[DFT (r2SCAN)] Tl₃PuF₇ (space group Cm): energy of formation = -2.8 eV per atom